Simulation summary

## amorphous InGaZnO4 of low density (5.24 g/cm³), mean spectrum of 8 random O atoms, defect-free, quenched sample 4, 1 eV broadening, energy scale calibrated to ZnO's measured peak
LAK with a full core hole on r2SCAN geometries results
remark: not checked against measurements; a learned potential made the glass
cross-section at the top of the only O K-edge NEXAFS peak: 0.92 Mb